Within GFN1-xTB (tight binding), Sn<sub>7</sub>Si (space group No. 215) is found to have a volume per atom of 32 Å³ per atom.
Within DFT (PBEsol), HfTi<sub>3</sub>Si<sub>3</sub>Ge (space group No. 6) ((010) plane strained biaxially by +0.8%) is found to have a DOS within ~0.2 eV of E<sub>F</sub> of 0.299 states/eV per atom, an energy difference ΔE with respect to the unstrained lattice of 1.422 meV atom⁻¹ and a mean in-plane stress (negative in compression) of 2.119 GPa.